DFT results

Calculations on a native phosphorus interstitial in InP (charge 0, Cs symmetry, local vibrational mode: the 3rd highest of 3 found about its light atoms, mostly of atoms other than the defect's P, in a phonon gap) with r2SCAN meta-GGA yield a fractional contribution to the mode kinetic energy from one P neighbor 2.13 Å from the defect's P of 0.71, a fractional contribution to the mode's kinetic energy from the larger contributor of 2 indium atoms 2.91 Å from the defect's phosphorus of 0.07, a fraction of the mode's kinetic energy on an In atom 2.91 Å from the defect's P (smaller fraction of 2 such atoms) of 0.07 and a proportion of the vibrational mode's kinetic energy localised on the phosphorus of the defect of 0.04.
Calculations on substitutional iridium on the indium site in c-In2O3 (charge +2, spin 1, on the In site with 6 O at a mean 2.18 Å, about Ci symmetry, nucleus: O with 1 Ir at 2.02 Å and 3 In at 2.22 to 2.28 Å, 2.02 Å from the atom with the most spin, mean of 2 alike) with HSE06 hybrid DFT yield a ¹⁷O hyperfine coupling (Axx + Ayy + Azz)/3 of -0.25 MHz, an anisotropic ¹⁷O hyperfine coupling constant b (A∥ = a + 2b) of -2.28 MHz, a ¹⁷O NQCC of -5.34 MHz, an electric field gradient asymmetry parameter of 0.46, a spin density integrated over the atom's Voronoi cell of 0.018 electrons and a p-projected spin magnetization within the atom's PAW sphere of 0.006 electrons.
With HSE06 on r²SCAN geometries, we obtain for an O atom (bonded to 2 In and 2 Zn; 3.73 Å from the defect) at an O vacancy (charge +2; the missing O was bonded to 2 In and 2 Zn; nearest metals In at 2.3 Å, In at 2.5 Å, Zn at 2.5 Å, Zn at 2.7 Å and Zn at 2.8 Å) in amorphous indium gallium zinc oxide with an atomic ratio of In:Ga:Zn = 5:1:3 (remark: such values missed their lab check; a learned potential made the glass; includes a lasting rearrangement of the glass) a C_Q(¹⁷O) of -1.69 MHz.
Calculations on one Ne atom in amorphous-phase MgSiO3 (at one cell's lowest site, centred 2.51 Å from the nearest atom of the undisturbed glass, closest contact Ne to Mg 2.49 Å) with rev-vdW-DF2 on r²SCAN+rVV10 geometries (remark: not checked against measurements; a learned potential made the glass; bonds of the glass change) yield a solution energy (relative to the free gas, negative if bound) of 0.07 eV.
With r²SCAN+rVV10//rev-vdW-DF2, we obtain for MoCl4 on CH3/Mo(321) at a precoverage of 7.2 CH3/nm² (1.11 nm² cell) (remark: the same calculation in rev-vdW-DF2 missed its lab check on clean surfaces; the layer rearranges into a higher form than its reference, and a lower one may exist; an adsorbed state may be short-lived; the search may have missed a lower arrangement of the layer) an adsorption energy ΔE_ads (exothermic negative) of -3.06 eV.
With optB86b-vdW on r²SCAN geometries, we obtain for rhodium in an interstitial position in cubic NTi (Fm-3m) (remark: not checked against measurements) a heat of solution of Rh from bulk rhodium of 9.37 eV.
Calculations on tetragonal Al3Ti (I4/mmm) (D022 structure, in shear on (001) along [110], other stresses relaxed) with r2SCAN meta-GGA yield a modulus of rigidity at low strain of 105 GPa.
Calculations on polar orthorhombic (Pca21) HfO2 with Sc on 6.25% of the cation sites and compensating vacancies on 1.56% of the O sites ((001) film at -2% biaxial strain, one quasi-random Hf30Sc2O63 cell, uniform polarization reversal with oxygen crossing the cation planes, through Pbcm) with HSE06 on r²SCAN+rVV10 geometries yield a calculated band-gap energy (at the transition state) of 4.72 eV.
With HSE06 at r²SCAN's lattice, we obtain for As on Si's site next to Mg on Si's site in 4H-SiC (P63mc) (4H polytype, charge -1, C1 symmetry, local vibrational mode: the 2nd highest of 5, mostly of atoms other than the defect's Mg, in a phonon gap) (remark: its lab check passed, but had no case like this; the structure may be metastable in r2SCAN) a harmonic frequency ω of 706 1/cm.
With r²SCAN+rVV10, we obtain for SrTiO3(001) (tetragonal, SrO-terminated), starting from the bare surface, with 7.4 O per square nanometre exchanged for 2 F apiece (1.21 nm² cell) (remark: a rebuilt layer, which a real surface needn't reach; from a provisional projection) an initial mean ICOHP of intact Sr–O backbonds, surface Sr later bonded to 6 added F of -0.55 eV and an average Sr-O back-bond ICOHP after surface modification (unbroken bonds, surface Sr with 6 added F) of -0.34 eV.
With r2SCAN meta-GGA, we obtain for a defect pair of substitutional magnesium on the silicon site and lithium in an interstitial position in alpha-quartz O2Si (P3_221) (net spin 2 μB at charge +1 and 1 μB at charge 0) (remark: the spin is unsure) a mass-weighted structural difference ΔQ = (Σ mi ΔR_i²)^½ between charge states +1 and 0 of 1.32 amu^½ Å and a largest single-atom relaxation between charge states +1 and 0 of 0.09 Å.
Calculations on substitutional tungsten on the nickel site in cubic NiSi2 (Fm-3m) with RPBE (remark: not checked against measurements; the real crystal may never be dilute in its defects; may not be converged with the cell's size) yield a relative formation energy of W (most stable site = 0) under extreme Ni-rich conditions, at which a native defect forms at no energy cost of 0.44 eV.